| formula | symmetry | system | functional | ²⁷Al nuclear quadrupole coupling constant (NQCC) [MHz] | net spin within the atom's Voronoi cell [electrons] |
|---|---|---|---|---|---|
| aluminum nitride | - | Zn_Al-H_i complex, charge +1, spin 1/2, about Cs symmetry, nucleus: Al with 4 N at 1.87 to 1.90 Å, 1.9 Å from the atom with the most spin, mean of 2 alike | DD-PBE0 on HSE06 geometries | 3.41 | -0.002 |
| α-alumina | R-3c, no. 167 | Ga_Al-Ga_Al complex, charge +1, spin 1/2, about C1 symmetry, nucleus: Al with 6 O at 1.82 to 1.99 Å, 1.86 Å from the atom with the most spin | DD-PBE0 on HSE06 geometries | -2.82 | -0.010 |